- oxidative addition reaction IrCl3 + CH3CH2I → Ir(C2H5)Cl3I in the gas phase: ωB97X-D3(BJ) (remark: the path may end in a higher isomer of the product) net atomic charge of Ir in the product from Hirshfeld population analysis 0.28 e